Simulation summary

r²SCAN+SOC predicts that a neutral Hf vacancy in B33 HfPt (Cmcm) (24-atom cell) has a N(E) within ~0.4 eV of EF of 0.533 states/eV per atom. HSE12s predicts that K2CdSnS4 (No. 121) has a computed VBM–CBM gap of 3.36 eV. Measurements on K2CdSnS4 (monoclinic) find a band gap of 2.2 eV. DFT (PBEsol) predicts that a Ge dopant on a Pb site (Ge_Pb) (site 4 of 4) in Pb4SnS3Se2 (No. 44) (1 out of 12) has a substitutional energy of 0.77 eV. rVV10 predicts that a Se dopant on an O site (Se_O) in O1-nickel dioxide (1 out of 18) has a substitutional energy of 1.37 eV. r²SCAN+SOC predicts that the (0 1 0) face of Ca2SnSe4 (No. 55) (11.7 Å thick film) has a conduction band minimum below the vacuum level of 4.44 eV. DFT (PBEsol) gives ZrTeSe (No. 8) a polycrystalline shear wave velocity of 2.284 km s⁻¹ and an elastic-constant Debye temperature TD of 265.3 K. DFT (r2SCAN) predicts that Y2LuScO6 (No. 14) (remark: doubtful) has a mh* (harmonic average over directions) of 1.282 m0. SevenNet-0 (machine-learned potential) predicts that Hf2PtGe2 (No. 12) has a ΔEf of -0.80 eV/atom. DFT-LDA predicts that a neutral Cu self-interstitial (Cu_i) in CaCu8As4 (No. 87) (supercell size: 26 atoms, reference: pure elements) (remark: doubtful: it includes the strain energy of another functional's geometry) has a formation enthalpy of 0.51 eV. MACE-MPA-0 (machine-learned potential) predicts that Ti4CrWGa4 (P4/m) has a polycrystalline shear wave velocity of 3.212 km s⁻¹ and an elastic-constant Debye temperature TD of 423.4 K. hybrid DFT (HSE06) gives a two-dimensional crystal of Pb2CdO2Cl2 (No. 12) (1L) a conduction band minimum below the vacuum level of 2.38 eV. DFT (PBEsol) gives a film with its surfaces parallel to the (11-20) planes of ScInS2 (ca. 7 Å thick, in the ordered crystal's own setting, outermost S sites occupied by Te) an ionisation energy of 4.73 eV.